Computed values

## a free-standing (101) film of 3 cation layers cut from polar orthorhombic (Pca21) Hf0.5Zr0.5O2, polar axis c, Hf and Zr in alternate planes, bare, faces named by its polarization as cut
r2SCAN+rVV10 results
remark: not checked against measurements; the film left that phase as it relaxed, and what it became depends on the search
mean bond distance from O to its 2 nearest-neighbor cations at the surface the polarization points toward: 1.99 angstrom
avg. Bader charge of O (CN = 2, +P surface): -1.24 e
mean bond distance from O to its 3 nearest-neighbor cations at the surface the polarization points toward: 2.14 angstrom
avg. Bader charge of O (CN = 3, +P surface): -1.32 e